Task: estimate the SOGGA result for RuCuP (space group F-43m) (remark: without LO-TO splitting).
Answer: top optical phonon 379 cm-1

Q: What does PET-OMat-S (machine-learned potential) give for Hf<sub>2</sub>Ni<sub>3</sub>Pt<sub>3</sub>Zn<sub>3</sub>Zr (space group Imm2)?
A: The highest zone-centre vibration of the computed cell is 199.5 cm⁻¹.

Q: What does DFT-LDA give for Al3NPAs (space group Imm2) (at 10 GPa)?
A: The calculated smallest direct gap is 0.765 eV.

Q: What does r²SCAN give for PbSSeSn (space group R3m) (+1.6% uniaxial strain along [1-100], other dimensions held)?
A: The mean distance to the nearest neighbour is 2.866 Å, the shortest distance from S to its first shell of neighbours is 2.822 Å and the longest distance from S to its first shell of neighbours is 3.209 Å.